Y-doped GaAs (F-43m, 6.25% of Ga sites substituted, 1.4×10²¹ cm⁻³), periodic neutral impurities, r2SCAN lattice of the undoped host, spin-orbit coupling neglected by LAK on r2SCAN geometries (remark: not checked against measurements) => mean energy of the lowest Y d level in the conduction band above the valence band edge 2.60 eV, low-energy edge of the lowest yttrium d level in the conduction band above the valence-band edge 2.03 eV, E$_{top}$ of the lowest Y d level in the CB above E$_v$ 3.27 eV, filling fraction of the lowest-lying Y d state in the conduction band 0.0 %, Y weight of the lowest Y d level in the conduction band 39 %